Calculated properties

* Hf3AuN (space group Cmcm, no. 63): r2SCAN meta-GGA cell volume per atom 16.8 Å³ per atom